DFT results

Compound, Space group, Case, Method, Result
VNb3C2, P3m1, "N replacing C (next to 6 Nb), 12.5% N", PBE, "unit-cell edge length a 3.090 angstrom; unit-cell parameter c 9.696 angstrom; ⟨dNN⟩ (dopant site, 6-fold coordination) 2.177 angstrom; atomic volume change ΔΩ/Ω0 -0.343 %"
SnHfSe2Te2, -, two-dimensional (2D) nanosheet, PBE, unit-cell edge length a 3.866 angstrom; b 6.964 angstrom; mean nearest-neighbor separation 2.768 angstrom; thickness between the outermost atoms 3.712 angstrom; average nearest-neighbor distance around Se (CN = 3) 2.744 angstrom
AlTi4Si3, I4/mmm, -, PBEsol, unit-cell edge length a 5.446 angstrom; unit-cell parameter c 7.732 angstrom
ordered Ge0.5Si2.5N4, R-3m, "Sb replacing Si (4-fold site), 1 in 20", PBE, "unit-cell edge length a 5.602 angstrom; unit-cell parameter c 13.87 angstrom; ⟨dNN⟩ (dopant site, 4-fold coordination) 2.055 angstrom; atomic volume change ΔΩ/Ω0 2.829 %"
TiZr2HfSi4, Pm, -, r2SCAN, unit-cell edge length a 5.223 angstrom; b 3.748 angstrom; unit-cell parameter c 6.866 angstrom; lattice parameter β (conventional cell) 90.43 deg
GaNbO4 (gallium niobate), I-4m2, -, PBEsol, unit-cell edge length a 3.812 angstrom; unit-cell parameter c 10.04 angstrom; crystal density 5.159 g/cm3; mean nearest-neighbor separation 1.963 angstrom; average nearest-neighbor distance around Nb (CN = 6) 1.972 angstrom
defect chalcopyrite cadmium aluminum selenide, I-4, "Au replacing Cd, 1 in 5", r2SCAN, "unit-cell edge length a 5.842 angstrom; unit-cell parameter c 10.63 angstrom; ⟨dNN⟩ (dopant site, 4-fold coordination) 2.584 angstrom; atomic volume change ΔΩ/Ω0 -0.498 %"
SnCu3, P6_3/mmc, "Pb replacing Sn, 16.7% Pb", r2SCAN, "unit-cell edge length a 5.546 angstrom; unit-cell parameter c 4.281 angstrom; ⟨dNN⟩ (dopant site, 12-fold coordination) 2.808 angstrom; atomic volume change ΔΩ/Ω0 1.227 %"